compound; symmetry; method; remark; energy of mixing from KVCl6 and KVBr6 in the F-43m structure [meV/atom]
KVBr4Cl2; I-4m2; LDA; doubtful: the cell and its end members may not have kept one structure; -18.83